At the r2SCAN+rVV10 level, CaMgPb [Pnma] shows a shear modulus of elasticity of 32.7 GPa and a tensile modulus of 77.8 GPa. At the r2SCAN level, LuRhO$_3$ perovskite shows a shear modulus of elasticity of 77 GPa and a tensile modulus of 206 GPa. At the PBEsol level, Tb$_2$Al$_3$Ge$_4$ [#64] shows a shear modulus of elasticity of 47 GPa and a tensile modulus of 118 GPa. According to r2SCAN, Sc$_3$SiSe$_2$ [#71] has a shear modulus of elasticity of 57 GPa and a tensile modulus of 140 GPa. According to r2SCAN+rVV10, Rb$_2$ZnSnTe$_4$ [#121] has a shear modulus of elasticity of 13 GPa and a tensile modulus of 33 GPa. According to r2SCAN+rVV10, Al4BiAs3 [P-43m] has a shear modulus of elasticity of 39 GPa and a tensile modulus of 97 GPa. According to r2SCAN+rVV10, InSiAs [Imm2] has a shear modulus of elasticity of 38 GPa and a tensile modulus of 95 GPa. At the r2SCAN+U+rVV10 level, BaCoO$_2$ [#152] shows a shear modulus of elasticity of 31 GPa and a tensile modulus of 85 GPa. At the r2SCAN level, Ba$_3$IrN$_3$ [#176] shows a shear modulus of elasticity of 30 GPa and a tensile modulus of 77 GPa. At the r2SCAN level, Ca$_4$ZnFe$_3$Si$_8$O$_{24}$ [#3] shows a shear modulus of elasticity of 60 GPa and a tensile modulus of 153 GPa. At the r2SCAN+rVV10 level, CaMg$_2$N$_2$ (calcium magnesium nitride) [#164] shows a shear modulus of elasticity of 84 GPa and a tensile modulus of 202 GPa. According to r2SCAN, ZrPtSi [#62] has a shear modulus of elasticity of 109 GPa and a tensile modulus of 275 GPa. According to r2SCAN, Sr3Si6O9N4 [P3] has a shear modulus of elasticity of 59 GPa and a tensile modulus of 145 GPa. According to r2SCAN, LaHgPb [#194] has a shear modulus of elasticity of 29 GPa and a tensile modulus of 74 GPa. At the PBEsol level, Y$_3$AuAl$_3$ [#12] shows a shear modulus of elasticity of 41 GPa and a tensile modulus of 104 GPa. At the r2SCAN level, YAl3C3 [P63/mmc] shows a shear modulus of elasticity of 146 GPa and a tensile modulus of 340 GPa. At the r2SCAN+rVV10 level, ordered Sr$_{0.25}$Ca$_{0.75}$SnO$_3$ [#6] shows a shear modulus of elasticity of 88 GPa and a tensile modulus of 226 GPa. According to r2SCAN, CrRh$_3$ [#187] has a shear modulus of elasticity of 109 GPa and a tensile modulus of 282 GPa. At the r2SCAN+rVV10 level, Li$_2$ErCuBr$_6$ [#5] shows a shear modulus of elasticity of 10 GPa and a tensile modulus of 26 GPa. At the r2SCAN+rVV10 level, GeSb$_4$Se$_4$ [#164] shows a shear modulus of elasticity of 22 GPa and a tensile modulus of 55 GPa. At the r2SCAN level, FeIrO4 [P2/c] shows a shear modulus of elasticity of 92 GPa and a tensile modulus of 237 GPa. At the r2SCAN+rVV10 level, AgCuSnTe3 [P21/m] shows a shear modulus of elasticity of 11 GPa and a tensile modulus of 31 GPa. At the r2SCAN+rVV10 level, Rb$_2$CdO$_2$ [#60] shows a shear modulus of elasticity of 14 GPa and a tensile modulus of 38 GPa. At the r2SCAN level, Y$_3$ThBi$_4$ [#65] shows a shear modulus of elasticity of 36 GPa and a tensile modulus of 91 GPa.